Ce-doped polar orthorhombic Hf0.5Zr0.5O2 (Pca2₁) with Ce on 12.5% of cation sites ((001) film at -2% biaxial strain, one quasi-random Hf14Zr14Ce4O64 cell, single domain, axis 1 the long one and 3 along the polarization as counted from fluorite) was studied in LDA (remark: not checked against measurements), where its piezoelectric modulus e33 equals -1.05 C m⁻², its piezoelectric modulus e31 equals -0.32 C m⁻², its piezoelectric modulus e32 equals -1.47 C m⁻², its piezoelectric modulus e15 equals 0.13 C m⁻² and its piezoelectric modulus e24 equals 0.89 C m⁻².
Within HSE06, wurtzite Al0.75Sc0.25N alloyed with Si at 2.08% of the metal sites and C at 2.08% of the non-metal sites (stress-free, one quasi-random Al35Sc12SiCN47 cell, single domain) (remark: not checked against measurements) is found to have a piezoelectric modulus e33 of 2.34 C m⁻², a piezoelectric modulus e31 of -0.73 C m⁻², a piezoelectric modulus e15 of -0.26 C m⁻² and an effective piezoelectric stress coefficient e31,f of a clamped film of -1.97 C m⁻².
Within r2SCAN, wurtzite-structure AlN containing 8.33 at.% calcium and 8.33 at.% tin relative to total cations (stress-free, one quasi-random Al40Ca4Sn4N48 cell, single domain) (remark: not checked against measurements) is found to have a piezoelectric modulus e33 of 1.46 C m⁻², a piezoelectric modulus e31 of -0.60 C m⁻², a piezoelectric modulus e15 of -0.37 C m⁻² and an effective piezoelectric stress coefficient e31,f of a clamped film of -1.09 C m⁻².
Within LDA, wz-GaN with a cation-site La concentration of 33.3% ((0001) film at +3% biaxial strain, one quasi-random Ga32La16N48 cell, single domain) (remark: not checked against measurements) is found to have a piezoelectric modulus e33 of 1.31 C m⁻², a piezoelectric modulus e31 of -0.81 C m⁻², a piezoelectric modulus e15 of -0.52 C m⁻² and an effective piezoelectric stress coefficient e31,f of a clamped film of -1.43 C m⁻².
wz-GaN with a cation-site Sc concentration of 25% (stress-free, one quasi-random Ga36Sc12N48 cell, single domain) was studied in HSE06 (remark: not checked against measurements), where its piezoelectric modulus e33 equals 1.45 C m⁻², its piezoelectric modulus e31 equals -0.50 C m⁻², its piezoelectric modulus e15 equals -0.25 C m⁻² and its effective piezoelectric stress coefficient e31,f of a clamped film equals -1.13 C m⁻².
Within r2SCAN+rVV10, Ge-doped polar orthorhombic ZrO2 (Pca2₁) with Ge on 6.25% of cation sites ((001) film at 0% biaxial strain, one quasi-random Zr30Ge2O64 cell, single domain, axis 1 the long one and 3 along the polarization as counted from fluorite) (remark: not checked against measurements) is found to have a piezoelectric modulus e33 of -1.88 C m⁻², a piezoelectric modulus e31 of -2.28 C m⁻², a piezoelectric modulus e32 of -2.18 C m⁻², a piezoelectric modulus e15 of -0.37 C m⁻² and a piezoelectric modulus e24 of 0.94 C m⁻².
Within PBEsol, HfO2 (polar orthorhombic Pca2₁) doped with La on 12.5% of the cation sublattice and charge-balanced by vacancies on 3.12% of O sites ((001) film at -2% biaxial strain, one quasi-random Hf28La4O62 cell, single domain, axis 1 the long one and 3 along the polarization as counted from fluorite) (remark: not checked against measurements; the polar phase is strongly distorted) is found to have a piezoelectric modulus e33 of 0.27 C m⁻², a piezoelectric modulus e31 of 0.70 C m⁻², a piezoelectric modulus e32 of -0.85 C m⁻², a piezoelectric modulus e15 of 0.50 C m⁻² and a piezoelectric modulus e24 of 1.18 C m⁻².
wurtzite AlN with Ga on 33.3% of the cation sites (stress-free, one quasi-random Al32Ga16N48 cell, single domain) was studied in LDA (remark: not checked against measurements), where its piezoelectric modulus e33 equals 1.29 C m⁻², its piezoelectric modulus e31 equals -0.59 C m⁻², its piezoelectric modulus e15 equals -0.37 C m⁻² and its effective piezoelectric stress coefficient e31,f of a clamped film equals -0.94 C m⁻².
Within PBEsol, wurtzite-structure AlN containing 16.7 at.% calcium and 16.7 at.% germanium relative to total cations (stress-free, one quasi-random Al32Ca8Ge8N48 cell, single domain) (remark: not checked against measurements) is found to have a piezoelectric modulus e33 of 1.24 C m⁻², a piezoelectric modulus e31 of -0.57 C m⁻², a piezoelectric modulus e15 of -0.38 C m⁻² and an effective piezoelectric stress coefficient e31,f of a clamped film of -1.03 C m⁻².
HfO2, polar orthorhombic phase (Pca21) ((011) film at -2% biaxial strain, single domain, axis 1 the long one and 3 along the polarization as counted from fluorite) was studied in r2SCAN (remark: not checked against measurements), where its piezoelectric modulus e33 equals -1.24 C m⁻², its piezoelectric modulus e31 equals -1.09 C m⁻², its piezoelectric modulus e32 equals -1.24 C m⁻², its piezoelectric modulus e15 equals -0.05 C m⁻² and its piezoelectric modulus e24 equals 0.80 C m⁻².
Within PBEsol, ZrO2, polar orthorhombic phase (Pca21) ((101) film at +3% biaxial strain, single domain, axis 1 the long one and 3 along the polarization as counted from fluorite) (remark: not checked against measurements; functionals disagree widely) is found to have a piezoelectric modulus e33 of -2.49 C m⁻².
layer-ordered yttrium-substituted HfO2 in the polar oIII phase (Pca2_1, 12.5 cat.% dopant filling consecutive cation planes in turn normal to a, compensated by V_O on 3.12% of the O sublattice) (stress-free, Hf28Y4O62 cell, single domain, axis 1 the long one and 3 along the polarization as counted from fluorite) was studied in HSE06 (remark: not checked against measurements), where its piezoelectric modulus e33 equals -0.90 C m⁻², its piezoelectric modulus e31 equals -0.75 C m⁻², its piezoelectric modulus e32 equals -1.13 C m⁻², its piezoelectric modulus e15 equals -0.06 C m⁻² and its piezoelectric modulus e24 equals 0.68 C m⁻².